First-principles data

PBE predicts that trigonal BAlPSb (P3m1, no. 156) has a calculated smallest direct gap of 1.085 eV.